| compound | space group | case | experiment | functional | result |
|---|---|---|---|---|---|
| CsSc<sub>2</sub>OTe<sub>2</sub> | No. 123 | - | - | r²SCAN | magnetic moment 0.00 μB/atom |
| Ti<sub>4</sub>Ge<sub>2</sub>C<sub>3</sub> | No. 166 | - | - | r²SCAN | weighted surface energy of the Wulff shape 1.61 J m-2; flatness of the equilibrium crystal habit 1.14; elongation of the equilibrium morphology 1; nanoparticle formation energy (size 5 nm) -0.637 eV/atom |
| LiNbO3-type ZnTiO<sub>3</sub> | No. 161 | - | - | NEVPT2 | position of the ³T_2(³F) band of Ni²⁺ 1.09 eV; d–d excitation energy to the ³T_1(F) state of nickel(II) 1.84 eV; Ni(II) ³T1(P) d–d band energy 3.42 eV |
| LuCuS<sub>2</sub> | No. 156 | - | - | HSE06 with spin-orbit coupling | HSE06 direct–fundamental gap difference including SOC 0.68 eV; HSE06 energy gap without minus with spin-orbit interaction 0.02 eV |
| Tl<sub>2</sub>Hf<sub>4</sub>N<sub>3</sub> | No. 164 | - | - | r²SCAN | atomic volume 15.8 Å^3/atom |
| kyanite-type Al2GeO5 | P-1 | - | - | an optimally tuned hybrid (PBE-based) | SR exact-exchange weight from optimal tuning 32.3 %; spatial spread of the Wannier orbital on which the hybrid functional is tuned 0.85 Å² |
| TlI-type SnS | - | - | SnS (Pnma): formation enthalpy = -100 kJ/mol (298 K) | r2SCAN+rVV10 | formation energy per atom -0.50 eV/atom |
| Bi3Sc2IrO9 | P-3 | - | - | HSE06+D3 | calculated E<sub>gap</sub> 2.54 eV |
| Pt<sub>2</sub>Sc<sub>2</sub>O<sub>7</sub> | No. 227 | - | - | r²SCAN | formation energy per atom -2.15 eV/atom |
| cubic double perovskite Sr<sub>2</sub>AlSbO<sub>6</sub> | - | - | - | r²SCAN | volumetric mass density 5.94 g/cc; energy above the convex hull of competing phases -28 meV per atom; E<sub>coh</sub> per atom 5.46 eV/atom |
| (110)-oriented K<sub>3</sub>SbSe<sub>3</sub> surface | No. 198 | - | - | r2SCAN+rVV10 | surface energy γ 0.32 J m-2 |
| Ti<sub>7</sub>Si<sub>16</sub>TeO<sub>48</sub> | No. 3 | - | - | r2SCANh | calculated band gap in the presence of spin-orbit coupling 3.30 eV; volumetric mass density 3.30 g/cc; energy above the convex hull of competing phases 46 meV per atom |
| (110)-oriented MnFe<sub>6</sub>Co surface | No. 123 | - | - | r²SCAN | surface energy γ 2.39 J m-2 |
| Sr<sub>3</sub>BiCuTi<sub>3</sub>O<sub>12</sub> | No. 9 | - | - | r²SCAN | energy above the convex hull of competing phases 36 meV per atom |
| (010)-oriented Y<sub>2</sub>MgGeO<sub>6</sub> surface | No. 14 | against: GaAs | - | HSE06, as a correction to r2SCAN | IP (HSE06) 7.77 eV; electron affinity χ calculated with HSE06 1.00 eV |
| MoO<sub>2</sub> | No. 62 | - | MoO2 (P21/c): cohesive energy = 6 eV per atom (heat of atomization of crystalline solid); MoO2 (monoclinic (distorted rutile), P21/c): density = 6.5 g/cm³ | r²SCAN | volumetric mass density 6.57 g/cc; energy above the convex hull of competing phases 6 meV per atom; E<sub>coh</sub> per atom 5.87 eV/atom |